Calculated properties

crystal	space group	theory	remark	result	experimental value
TiAu2F6	P-31m	PET-MAD-S 1.6+D3(BJ) (machine-learned potential)	-	frequency of the lowest Γ-point optical mode (negative values denote imaginary frequencies) 57.51 cm^-1	-
Ir2CoCr13	P4/mmm	MACE-MPA-0 (machine-learned potential)	-	frequency of the lowest Γ-point optical mode (negative values denote imaginary frequencies) 78.50 cm^-1	-
Au7Co	I4/mmm	EAM (force field)	not the ground state	frequency of the lowest Γ-point optical mode (negative values denote imaginary frequencies) 58.95 cm^-1	-
Cd12YGd3	P-6m2	PET-OMat-S (machine-learned potential)	-	frequency of the lowest Γ-point optical mode (negative values denote imaginary frequencies) 40.64 cm^-1	-
Mn5Ta4Ti	P4/mmm	PET-OMat-S (machine-learned potential)	-	frequency of the lowest Γ-point optical mode (negative values denote imaginary frequencies) 48.63 cm^-1	-
ordered Ta3Al0.5Ga0.5	P-4m2	SevenNet-0 (machine-learned potential)	-	frequency of the lowest Γ-point optical mode (negative values denote imaginary frequencies) 54.92 cm^-1	-
La2SbS	Imma	MACE-MPA-0 (machine-learned potential)	-	frequency of the lowest Γ-point optical mode (negative values denote imaginary frequencies) 50.20 cm^-1	-
Al2Cr3B2	Cmmm	PET-OMat-S (machine-learned potential)	not the ground state	frequency of the lowest Γ-point optical mode (negative values denote imaginary frequencies) 155.2 cm^-1	-
C20H18N4	P-1	PET-MAD-S 1.6+D3(BJ) (machine-learned potential)	-	frequency of the lowest Γ-point optical mode (negative values denote imaginary frequencies) 64.06 cm^-1	-
Cd2Pd6B	Fm-3m	DFT-PBEsol	-	frequency of the lowest Γ-point optical mode (negative values denote imaginary frequencies) 76.90 cm^-1	-
anatase TiO2	I41/amd	DFT-PBEsol	-	frequency of the lowest Γ-point optical mode (negative values denote imaginary frequencies) 139.2 cm^-1; mean clamped-ion dielectric constant 6.716; direction-averaged n(0) 2.592; signed birefringence (nε − nω) -0.113	electronic permittivity = 6.25 (anatase, at 600 nm), refractive index = 2.55 (anatase, powder), size of the birefringence = 0.073 (anatase, at 589 nm)
arsenic(III) chloride	R-3	rev-vdW-DF2	-	frequency of the lowest Γ-point optical mode (negative values denote imaginary frequencies) 52.82 cm^-1	-